First-principles data

When the (0001) surface of MoP2S2 (P-3m1) is calculated with r2SCAN+rVV10, the E_vac − E_VBM is 5.47 eV.